First-principles data

Formula & Symmetry & System & Theory & Remark & top zone-centre optical mode [cm⁻¹] \\
\hline
Zr₂Ti₂GeSi & P4mm & +2% biaxial strain in the (001) plane & DFT (r2SCAN) & without LO-TO splitting & 339 \\
Rb₂KTlI₄ (rubidium potassium thallium iodide) & P2/m & - & DFT (LDA) & without LO-TO splitting & 120 \\
Zn2GaPN4 & I-4 & +1% biaxial strain in the (001) plane & DFT (r2SCAN) & without LO-TO splitting & 877 \\
Fr₃CsPt₂H₄ (francium cesium platinum hydride) & Amm2 & - & hybrid DFT (HSE06) & without LO-TO splitting & 1957 \\
Mg₄NiTl intermetallic & I422 & - & PET-OMat-S (machine-learned potential) & without LO-TO splitting & 259 \\
BePb₂SSe₂ & P3̄m1 & - & PET-OMAD-S (machine-learned potential) & without LO-TO splitting & 336 \\
Sc₂O₂S (scandium oxysulfide) & P3̄m1 & - & N12 & without LO-TO splitting & 498 \\
CdZn4Se4Te & Cm & - & hybrid DFT (HSE06) & without LO-TO splitting & 218 \\